PET-OMat-S (machine-learned potential) gives cubic BAs (F-43m) (+2.25% shear strain between [110] and [001]) an energy relative to the unstrained cell of 2.931 meV/atom and a shear stress of 3.023 GPa.

PET-MAD-S 1.6 (machine-learned potential) gives HfZnN2 (P3m1) (+4.5% uniaxial strain along [0001]) an energy relative to the unstrained cell of 25.70 meV/atom and a uniaxial stress, positive in tension of 15.33 GPa.

GGA-PBEsol gives InVO4 (Cmcm) (-1.6% uniaxial strain along [100]) an energy relative to the unstrained cell of 1.541 meV/atom and a uniaxial stress, positive in tension of -2.252 GPa.

MACE-MPA-0 (machine-learned potential) gives zinc blende BeTe (+1.5% uniaxial strain along [001], other dimensions held) an energy relative to the unstrained cell of 1.606 meV/atom and a uniaxial stress, positive in tension of 1.489 GPa.